- RbCu3S2 (space group P-3m1): r2SCAN+rVV10 formation energy -0.57 eV per atom
- Rb2TiO3 (space group Cmce): r2SCAN+rVV10 formation energy -2.65 eV per atom
- ThPdGa5 intermetallic (space group P4/mmm): r2SCAN formation energy -0.50 eV per atom
- thallium barium aluminum oxide TlBa16Al31O64 (space group P1): r2SCAN formation energy -3.26 eV per atom